Calculated properties

polar Pca2₁ ZrO2 with cation-site fractions of 6.25% Ca and 12.5% Ta, stress-free, one quasi-random Zr26Ta4Ca2O64 cell, uniform polarization reversal through the tetragonal structure / r2SCAN+rVV10 (remark: not checked against measurements) / switching barrier Eb 33.9 meV per formula unit / total energy change on polarization reversal with the dopant configuration frozen -12.5 meV per formula unit / half the switched polarization along c 51.5 μC/cm²
wurtzite-type AlN with lithium substituted on 4.17% and hafnium on 8.33% of the cation sites, stress-free, one quasi-random Al42Hf4Li2N48 cell, lowest unconstrained path found for polarization reversal in 48 formula units / PBEsol (remark: not checked against measurements) / switching barrier Eb 70.4 meV per formula unit
polar Pca2₁ ZrO2 with cation-site fractions of 6.25% Sc and 3.12% W, stress-free, one quasi-random Zr29Sc2WO64 cell, uniform polarization reversal through the tetragonal structure / LDA (remark: not checked against measurements) / switching barrier Eb 36.4 meV per formula unit / total energy change on polarization reversal with the dopant configuration frozen -1.2 meV per formula unit / half the switched polarization along c 56.3 μC/cm²
polar orthorhombic (Pca21) ZrO2 with Eu on 6.25% of the cation sites and compensating vacancies on 1.56% of the O sites, stress-free, one quasi-random Zr30Eu2O63 cell, lowest unconstrained path found for polarization reversal in 32 formula units / r2SCAN (remark: not checked against measurements) / switching barrier Eb 15.0 meV per formula unit